Simulation summary

1. Li5NBr2 (Immm), (010) surface, 9.0 Å film: DFT-PBEsol calculated band gap 1.19 eV
2. rhombohedral PdSrF6(11-20) (R-3m), 10.9 Å thick layer: DFT-PBEsol surface energy 0.17 J/m2
3. orthorhombic Pb2SrF6(001) (Immm), 12.4 Å thick layer: DFT-HSE06 mean distance to the nearest neighbour 2.450 Å, distance between the film's outermost nuclei 10.14 Å, shortest distance between two atoms 2.402 Å
4. LaHI2, V_La^{0} in a sheet, periodic cell with 64 atoms: r2SCAN+D3(BJ)-ATM ionization energy 6.49 eV